DFT results

PET-OMat-S (machine-learned potential) run on RbMgBi in P4/nmm, -2.25% biaxial strain in the (110) plane finished: E(ε) − E(0) = 4.615 meV/atom, half-trace of the in-plane stress tensor (compression negative) = -0.938 GPa
rigid-ion Morse (force field) run on Cu2O2Sr in I4_1/amd, #141, -2% strain applied along the [001] axis (remark: doubtful: it relaxed to a cell whose proportions differ from the given one's by over 8%) finished: E(ε) − E(0) = 2.923 meV/atom, uniaxial stress (tension positive) = -3.455 GPa
DFT-PBEsol run on CdPb3Te4 in Pmmm, #47, biaxially strained by -1% in the (001) plane finished: E(ε) − E(0) = 1.831 meV/atom, half-trace of the in-plane stress tensor (compression negative) = -0.937 GPa
SevenNet-l3i5 (machine-learned potential) run on AgF6Na in R-3, #148, +1% strain applied along the [1-100] axis finished: E(ε) − E(0) = 0.022 meV/atom, uniaxial stress (tension positive) = 0.066 GPa
optB88-vdW run on lutetium titanate in C2/m, #12, +3% strain applied along the [001] axis finished: E(ε) − E(0) = 4.655 meV/atom, uniaxial stress (tension positive) = 3.651 GPa
DFT-PBEsol run on Ca3S2SrTe2 in Cmmm, #65, biaxially strained by +1.5% in the (001) plane finished: E(ε) − E(0) = 3.589 meV/atom, half-trace of the in-plane stress tensor (compression negative) = 1.336 GPa
LAK run on zinc-blende gallium nitride in F-43m, #216, biaxially strained by +1% in the (110) plane finished: E(ε) − E(0) = 2.551 meV/atom, half-trace of the in-plane stress tensor (compression negative) = 3.846 GPa
r2SCAN+SOC run on La2Mg2Pd in I4/mmm, #139, biaxially strained by +1.5% in the (001) plane finished: E(ε) − E(0) = 2.382 meV/atom, half-trace of the in-plane stress tensor (compression negative) = 0.922 GPa
r2SCAN+D3(BJ) run on Al3In2P4Sb in R3m, #160, biaxially strained by +1% in the (11-20) plane finished: E(ε) − E(0) = 2.238 meV/atom, half-trace of the in-plane stress tensor (compression negative) = 1.492 GPa
MACE-MPA-0 (machine-learned potential) run on CuHfSn in P6_3mc, #186, +2% uniaxial deformation along [1-100], cell otherwise fixed finished: E(ε) − E(0) = 4.873 meV/atom, uniaxial stress (tension positive) = 4.050 GPa
DFT-r2SCAN run on BeMgTe4Zn2 in R3m, #160, biaxially strained by -1.6% in the (10-10) plane finished: E(ε) − E(0) = 4.202 meV/atom, half-trace of the in-plane stress tensor (compression negative) = -1.508 GPa
DFT-r2SCAN run on AsMg2P7 in P1, #1, +2% (001) biaxial strain, out-of-plane dimension fixed finished: E(ε) − E(0) = 6.665 meV/atom, half-trace of the in-plane stress tensor (compression negative) = 2.527 GPa
DFT-r2SCAN run on Al2As2InP in I-4m2, #119, -1% strain applied along the [110] axis finished: E(ε) − E(0) = 0.549 meV/atom, uniaxial stress (tension positive) = -0.728 GPa
SOGGA run on Ba2BiO6Os in R-3, #148, -0.75% strain applied along the [1-100] axis (remark: not the ground state; doubtful: the cells may differ in a second way, such as a distortion that only some of them made, so their differences needn't come from the stated change) finished: E(ε) − E(0) = 0.935 meV/atom, uniaxial stress (tension positive) = 1.609 GPa
PET-MAD-S 1.6+D3(BJ) (machine-learned potential) run on AuPS2 in Pm, #6, biaxially strained by -1% in the (100) plane finished: E(ε) − E(0) = 1.317 meV/atom, half-trace of the in-plane stress tensor (compression negative) = -0.975 GPa
PBEsol+D3(BJ) run on Cd3Hg2Se5 in R3m, #160, biaxially strained by -1% in the (10-10) plane finished: E(ε) − E(0) = 1.415 meV/atom, half-trace of the in-plane stress tensor (compression negative) = -0.600 GPa
rSCAN run on full-Heusler AuBa2Sb, +4.5% (001) biaxial strain, out-of-plane dimension fixed finished: E(ε) − E(0) = 34.97 meV/atom, half-trace of the in-plane stress tensor (compression negative) = 3.226 GPa
PET-OMat-S (machine-learned potential) run on potassium calcium bromide in Cmcm, #63, biaxially strained by -2.25% in the (001) plane finished: E(ε) − E(0) = 3.611 meV/atom, half-trace of the in-plane stress tensor (compression negative) = -0.786 GPa
DFT-r2SCAN run on Al2As3Ga2P in Fmm2, #42, biaxially strained by +1.5% in the (001) plane finished: E(ε) − E(0) = 3.847 meV/atom, half-trace of the in-plane stress tensor (compression negative) = 1.819 GPa
DFT-r2SCAN run on Al2GaN4Sc in Cmmm, #65, +1.5% strain applied along the [100] axis finished: E(ε) − E(0) = 2.525 meV/atom, uniaxial stress (tension positive) = 5.643 GPa
r2SCAN+rVV10 run on Au2GaMn in Fm-3m, #225, +1.2% strain applied along the [110] axis (remark: doubtful: the k-mesh, or the interpolation on it, may be too coarse) finished: E(ε) − E(0) = 0.490 meV/atom, uniaxial stress (tension positive) = 0.539 GPa
PET-OMat-S (machine-learned potential) run on alpha-cobalt in P6_3/mmc, #194, -1% strain applied along the [1-100] axis finished: E(ε) − E(0) = 0.843 meV/atom, uniaxial stress (tension positive) = -2.506 GPa
vdW-DF-cx run on AgCsF6Hf in P312, #149, [1-100], [11-20] shear strain component = +4.5% finished: E(ε) − E(0) = 0.441 meV/atom, shear stress σ_s = 0.161 GPa
rMS-RPBEl run on hexagonal diamond Si in P63/mmc, +1.5% biaxial strain in the (0001) plane finished: E(ε) − E(0) = 6.539 meV/atom, half-trace of the in-plane stress tensor (compression negative) = 3.355 GPa